Ca3Pd2Ag in P4/mmm, neutral Ag vacancy, 24-atom cell; DFT (LDA); density of states within about 0.4 eV of the Fermi energy: 0.415 states/eV per atom
TaNbMnB4 in Imm2; PBEsol+DMFT; largest long-lived d-shell local moment in the paramagnetic state: 1.863 μB; max. instantaneous d moment: 2.505 μB
BaSbSe2F in P2_1/c, monoclinic; rVV10; G_VRH: 12.91 GPa; Young's modulus E in the Hill approximation: 33.41 GPa; Poisson's ratio (Voigt–Reuss–Hill average): 0.294
Ge5SSe3Te in R3m, (11-20) surface, 7.9 Å film; DFT-HSE06; calculated bandgap: 1.3 eV
Ti5PtZn2(1 0 0) in I4/mmm, tetragonal, film thickness 3.8 Å; DFT-PBEsol; work function: 3.9 eV
YTaAl in P4/nmm, tetragonal; DFT-HSE06; density of states within about 0.2 eV of the Fermi energy: 0.429 states/eV per atom
WAl5 in P6_322, hexagonal, Nb atom occupying an Al lattice site (Nb_Al) (site 3 of 3), 1/30 substitution; DFT-r2SCAN; substitutional energy: 0.5 eV
Ni2Zr3Ge4(0 1 0) in C2/m, monoclinic, film thickness 8.0 Å; HSEsol; density of states within about 0.2 eV of the Fermi energy: 0.303 states/eV per atom
Li2WO4-IV in C2/c, (100) surface, 9.8 Å film; DFT-PBEsol; surface energy: 0.3 J/m^2
La4Se3S5 in P1; vdW-DF-cx (remark: doubtful: it includes the strain energy of another functional's geometry); formation energy from the elements: -2.1 eV atom⁻¹
Nb2W5Mo5 in C2/m, neutral Nb vacancy, 36-atom cell, from the pure elements; DFT-HSE06 (remark: doubtful: it includes the strain energy of another functional's geometry); ΔEf: 4.8 eV
Cs4H3Br in Pmmm, orthorhombic, neutral vacancy on the Br sublattice (V_Br), supercell size: 32 atoms; DFT-r2SCAN; average outward breathing displacement of the defect's nearest neighbours: -0.061 Å; maximum host-atom displacement Δr_max: 0.100 Å
TiCl2, sheet; DFT-r2SCAN; ionization potential: 4.4 eV
WCo2Al(1 1 0) in P4/mmm, tetragonal, film thickness 5.7 Å; DFT-HSE06; calculated bandgap: 0.0 eV
Mg2AuZn3 in R-3m, rhombohedral, Cd atom occupying a Mg lattice site (Cd_Mg), 1/8 substitution; DFT-HSE06 (remark: doubtful: it includes the strain energy of another functional's geometry); substitutional energy: 0.4 eV
FeCu3O6 in Cmmm, orthorhombic, N atom occupying an O lattice site (N_O) (4-fold site), 1/18 substitution; DFT-r2SCAN (remark: not the ground state; doubtful); cell parameter a: 7.202 Å; b: 9.598 Å; cell parameter along the c axis: 2.871 Å; average distance from the impurity site to the 2 nearest atoms: 1.915 Å; atomic volume change ΔΩ/Ω0: -0.594 %
Rh5Ni in P4/mmm, tetragonal; BEEF-vdW; density of states within about 0.2 eV of the Fermi energy: 1.514 states/eV per atom
RuBi2 in Pnnm, orthorhombic; PET-MAD-S 1.6 (machine-learned potential); G_VRH: 61.25 GPa; Young's modulus E in the Hill approximation: 153.0 GPa; Poisson's ratio (Voigt–Reuss–Hill average): 0.249; longitudinal wave velocity of the polycrystalline aggregate: 3.914 km/s; speed of sound (shear waves, polycrystal): 2.263 km/s; Debye characteristic temperature from elastic data: 259.2 K
Ag2HgSiS4 in Pmn2_1, orthorhombic, Sb atom occupying a Hg lattice site (Sb_Hg), 1/4 substitution; DFT-r2SCAN; substitutional energy: 1.2 eV
In2Ga2N3As(11-20) in R3m, rhombohedral, film thickness 8.9 Å; DFT-PBEsol; E_vac − E_CBM: 4.6 eV
LaYBi2 in R-3m, rhombohedral; DFT (LDA); B0: 61 GPa
caesium calcium iodide in R-3c, rhombohedral, Se atom occupying an I lattice site (Se_I), 1/18 substitution; DFT-HSE06 (remark: doubtful: the cells may differ in a second way, such as a distortion that only some of them made, so their differences needn't come from the stated change); cell parameter a: 8.731 Å; cell parameter along the c axis: 21.22 Å; atomic volume change ΔΩ/Ω0: -1.086 %
Ca2SF2 in I4/mmm, tetragonal; PET-MAD-S 1.6 (machine-learned potential); G_VRH: 21.12 GPa; Young's modulus E in the Hill approximation: 57.31 GPa; Poisson's ratio (Voigt–Reuss–Hill average): 0.357
D022 TaPd3 in I4/mmm, tetragonal, Re atom occupying a Pd lattice site (Re_Pd) (site 2 of 2), 16.7% Re doping; DFT-r2SCAN; cell parameter a: 3.988 Å; cell parameter along the c axis: 7.700 Å; average distance from the impurity site to the 12 nearest atoms: 2.786 Å; atomic volume change ΔΩ/Ω0: 0.859 %
zirconium monosulfide in P4/nmm, tetragonal, Br atom occupying a S lattice site (Br_S), 1/16 substitution; DFT-HSE06; density of states within about 0.4 eV of the Fermi energy: 0.448 states/eV per atom
ScZr8 in I4/mmm; MACE-MPA-0 (machine-learned potential); lowest optical phonon frequency at Γ (imaginary shown as negative): 76.66 cm⁻¹
NdTlS2 in R-3m; DFT-r2SCAN; maximum local spin moment: 2.738 μB
EuC2 in I4/mmm, (100) surface, 5.7 Å film; DFT-PBEsol; average distance from each atom to its closest neighbor: 1.709 Å; extent of the slab's atomic coordinates along the surface normal: 3.817 Å; minimum distance between any two atoms: 1.269 Å
MgZr4Cu(1 1 0) in P4/mmm, tetragonal, film thickness 8.8 Å; DFT-r2SCAN; average distance from each atom to its closest neighbor: 2.852 Å; extent of the slab's atomic coordinates along the surface normal: 6.867 Å; minimum distance between any two atoms: 2.677 Å
dilead trioxide(0 0 1) in Pnma, orthorhombic, film thickness 11.7 Å; DFT-r2SCAN (remark: doubtful: the cells may differ in a second way, such as a distortion that only some of them made, so their differences needn't come from the stated change); calculated bandgap: 1.2 eV
Zr5Te6 in P-3m1, trigonal, Mo atom occupying a Zr lattice site (Mo_Zr) (site 2 of 4), 1/15 substitution; DFT-PBEsol; density of states within about 0.4 eV of the Fermi energy: 0.642 states/eV per atom
Hf3ZrC4 in Pm-3m, cubic, neutral vacancy on the Hf sublattice (V_Hf), supercell size: 32 atoms; DFT (LDA) (remark: doubtful: the cell's symmetry or starting geometry may have kept it from a lower structure); density of states within about 0.4 eV of the Fermi energy: 0.260 states/eV per atom